Calculated properties

* PdIrSe6 in P-1, triclinic: r²SCAN+rVV10 bulk-to-shear modulus ratio 1.41, vl 3.46 km/s, sound velocity vT (shear mode) 2.09 km/s, vm 2.31 km/s, Debye temperature 241 K, minimum lattice thermal conductivity 0.52 W/(m·K)
* C9H7BrN2O4 in P2_1, monoclinic: r²SCAN+rVV10 elastic constant C44 4.2 GPa, elastic constant C55 8.7 GPa, elastic constant C66 5.7 GPa, elastic constant C15 -1.5 GPa, elastic constant C25 4.0 GPa, elastic constant C35 4.0 GPa
* Ti7Bi2 in P-62m, hexagonal: DFT (r2SCAN) CIE 1976 lightness 78, CIELAB a* 1, CIELAB b* 4, chroma in the CIE L*a*b* colour space 4
* Ir2Cu2Zn3 in P-1: DFT (r2SCAN) reflectivity at 450 nm 55 %, reflectivity at 550 nm 55 %, reflectivity at 633 nm 57 %, reflectivity at 650 nm 57 %
* CaPmCuSe3 in P2_1/m, monoclinic: hybrid DFT (HSE06) (remark: 4f levels left out) calculated minimum direct band gap 1.27 eV
* InAlN2 in I-42d: r²SCAN shifted to the HSE06 gap no(589 nm) 2.41, refractive index along the c axis at 589 nm 2.37
* Fe17InO24 in Imm2, orthorhombic: r²SCAN+U average electron effective mass 2.80 m0
* Cs2PoO3 in P321, trigonal: r²SCAN+rVV10 avg. Bader vol. (Cs) 35.1 Å^3, avg. Bader vol. (Po) 28.0 Å^3, avg. Bader vol. (O) 19.1 Å^3
* Fe3B in P42/n: DFT (r2SCAN) net magnetization 1.82 μB/atom
* Sc5Mg2Fe2 in Cmce: DFT (r2SCAN) average volume per atom 21.7 Å³/atom
* Cs2UAs2O9 in Pmmn, orthorhombic: DFT (r2SCAN) ΔE_hull 0.0 meV/atom, atomization energy per atom 4.92 eV/atom, crystallographic density Dx 4.88 g/cm^3, DFT+SOC formation energy -2.203 eV/atom
* MgNi5Ga4 in P4/mmm, tetragonal: DFT (r2SCAN) first-neighbor distance r(Ni–Ga) 2.43 Å, first-neighbor distance r(Mg–Ni) 2.69 Å